X1-Gd2SiO5 / r2SCAN meta-GGA / formation energy -3.57 eV/atom
monoclinic Co2Fe2CrB5 (P21/m) / r2SCAN meta-GGA / atomic volume 8.0 A^3/atom